Calculated properties

Formula, Symmetry, System, Functional, Result
TaVGe, P-62m, -, SevenNet-l3i5 (machine-learned potential), heat of formation -0.35 eV/atom
NaBa2RuO6(1 1 0) surface, Fm-3m, film thickness 11.6 Å, PBEsol, work function φ 4.43 eV